Simulation summary

| Formula | Space group | Functional | Shear modulus (Hill average) [GPa] | Young's modulus (Hill average) [GPa] | Elastic constant C11 [GPa] | Elastic constant C12 [GPa] | Elastic constant C13 [GPa] | Elastic constant C33 [GPa] |
|---|---|---|---|---|---|---|---|---|
| ordered Cd0.5Hg0.5S0.5Se0.5 | R3m | MACE-MPA-0+D3(BJ) (machine-learned potential) | 10.48 | 29.39 | 69.09 | 41.76 | 38.39 | 73.11 |